{"compound": "Ta4MoS10", "space_group": "Cm", "method": "r2SCAN+rVV10", "formation enthalpy [eV atom⁻¹]": -1.17}
{"compound": "Cl1 Mn1 O6 Se2 Sm1", "space_group": "No. 2", "method": "r2SCAN+U", "formation enthalpy [eV atom⁻¹]": -1.92}
{"compound": "Cu1 Ni2", "space_group": "No. 139", "method": "r2SCAN", "formation enthalpy [eV atom⁻¹]": 0.04}
{"compound": "Pb2RuCl8", "space_group": "C2/m", "method": "r2SCAN+rVV10", "formation enthalpy [eV atom⁻¹]": -1.11}